Simulation summary

(CH3)2NNH2 on ethylbenzene-modified Mo(110) (1.7 ethylbenzene molecules nm⁻²), 1.75 nm² cell, PhEt: ethylbenzene by rev-vdW-DF2 (remark: the search may have missed a lower arrangement of the layer) → Bader charge on the adsorbate (net) -0.02 e, adsorption-induced work function change -0.43 eV, wavenumber of the stiffest harmonic adsorbate mode 3273 cm-1